SiC (R-3m), (11-20) surface, 4.6 Å film; PBE; average nearest-neighbor distance: 1.649 angstrom; film thickness (nucleus to nucleus): 2.861 angstrom; min. internuclear distance: 1.397 angstrom